compound; symmetry; case; method; remark; static relative permittivity; observed
orthorhombic CaMgS2; Cmcm, orthorhombic; -; PBEsol; -; 22; -
Cd2Zn2SeS3; C2; -; r2SCAN; -; 9; -
KNaTiF6; P312; +3% biaxial strain in the (10-10) plane, other dimensions held; PBEsol; -; 6; -
monoclinic Li2MgThTe4; P2/m, monoclinic; -; r2SCAN; -; 28; -
wolframite-type indium vanadate; P2/c, monoclinic; -1.5% biaxial strain in the (100) plane; r2SCAN; -; 32; -
InSnBr3; C2/m; -; PBEsol; doubtful; 28; -
Zn3TeO2; Cmc21; -; PBEsol; doubtful; 17; -
Mg3PbSe4; I-42m; -; PBEsol; -; 9; -
monoclinic La3YSc4S12; Pm, monoclinic; -; r2SCAN; -; 21; -
tetragonal Ti3Pt3Ge2Pb; I-4m2, tetragonal; -; r2SCAN; doubtful; 25; -
orthorhombic SiGe2S6; Fdd2, orthorhombic; -; r2SCAN; -; 6; -
monoclinic lithium platinate (Li2PtO3); C2/m, monoclinic; at 10 GPa; r2SCAN; -; 13; -
hexagonal Hf2N2Se; P6_3/mmc, hexagonal; -; PBEsol; -; 22; -
triclinic AgZn2I5; P1, triclinic; at 3 GPa; PBEsol; -; 9; -
tetragonal Cd2SnSiN4; I-4, tetragonal; -; r2SCAN; doubtful; 12; -
BaAl2O4; C2; -3.6% uniaxial strain along [001]; PBEsol; -; 11; -
chalcopyrite silver aluminum selenide; I-42d, tetragonal; +1% uniaxial strain along [100]; r2SCAN; -; 8; -
tetragonal CsKOsO4; I-4, tetragonal; -; r2SCAN+D3(BJ); -; 5; -
tetragonal beryllium oxide (BeO); I4/m, tetragonal; -; r2SCAN; -; 6; BeO (P63mc): static permittivity 6.9 (ceramic, at 1 MHz)
rhombohedral Ti2Pt2GeSn; R3m, rhombohedral; -; PBEsol; doubtful; 25; -
tetragonal cadmium indium selenide (CdIn2Se4); I-42m, tetragonal; -; PBEsol; doubtful; 12; -
tetragonal BeCdO2; I-42d, tetragonal; at 3 GPa; PBEsol+D3(BJ)-ATM; -; 12; -
rhombohedral SbP3; R3, rhombohedral; -; r2SCAN+D4; doubtful; 21; -
rock-salt CaO; Fm-3m; at 4 GPa; PBEsol; -; 14; CaO (Fm-3m) at ambient pressure: static permittivity 11.6
monoclinic SiGe; P2_1, monoclinic; -3% uniaxial strain along [100], other dimensions held; PBEsol; -; 30; -
γ-tellurium dioxide; -; -1.2% uniaxial strain along [100]; PBEsol; -; 18; unstrained TeO2 (P41212): static permittivity 23.4 (single crystal, 298 K)
tetragonal Mg2CdZnS4; P-42m, tetragonal; -; PBEsol; -; 8; -
tetragonal B2PAs; P-4m2, tetragonal; at 8 GPa; PBEsol; doubtful; 10; -
monoclinic BaHfBi2O8; C2/m, monoclinic; -; r2SCAN+D3(BJ)-ATM; doubtful; 20; -
tetragonal Li2ClBr; P-4m2, tetragonal; at 2 GPa; r2SCAN; -; 4; -
cubic Ba2ScAuO6; Fm-3m, cubic; -; r2SCAN+D3(BJ); -; 22; -
tetragonal Li2TlGaTe4; I-4, tetragonal; -2% uniaxial strain along [001]; PBEsol; doubtful; 13; -